Computed values

## a single Pb adatom on Si(111), with one F on each top Si atom
r2SCAN+rVV10 results
remark: the adatom is metastable, as it's lower once it enters or rearranges the surface; an idealized termination
shortest interatomic distance to F at the equilibrium adsorption site (lowest in energy): 2.51 Å
zad − z_top(clean) at the lowest-energy site: 0.97 Å
absolute Hirshfeld spin moment of the adatom at its most stable site: 0.00 μB